DFT results

r2SCAN+U run on rubidium potassium uranium chloride RbK2UCl6 (space group R3) finished: EFG tensor eigenvalue Vzz for Rb = 1.37 ×10²¹ V/m², ηQ(Rb) = 0.00, abs(CQ) for Rb = 4.42 MHz, maximum rubidium nuclear quadrupole resonance (NQR) frequency = 2.21 MHz
DFT-r2SCAN run on TlBi2O4Br (space group P4/mmm) finished: EFG tensor eigenvalue Vzz for Br = 4.11 ×10²¹ V/m², ηQ(Br) = 0.00, abs(CQ) for Br = 30.7 MHz, maximum bromine nuclear quadrupole resonance (NQR) frequency = 15.4 MHz, EFG tensor eigenvalue Vzz for O = -3.24 ×10²¹ V/m², ηQ(O) = 0.87
DFT-r2SCAN run on Sc6C2S (space group P-31m) finished: EFG tensor eigenvalue Vzz for Sc = 3.10 ×10²¹ V/m², ηQ(Sc) = 0.53, abs(CQ) for Sc = 16.5 MHz, maximum scandium nuclear quadrupole resonance (NQR) frequency = 3.43 MHz, EFG tensor eigenvalue Vzz for C = 0.10 ×10²¹ V/m², ηQ(C) = 0.00
DFT-r2SCAN run on titanium cobalt silicide Ti3Co2Si4 (space group C2/m) finished: EFG tensor eigenvalue Vzz for Co = 3.71 ×10²¹ V/m², ηQ(Co) = 0.74, abs(CQ) for Co = 37.6 MHz, maximum cobalt nuclear quadrupole resonance (NQR) frequency = 7.60 MHz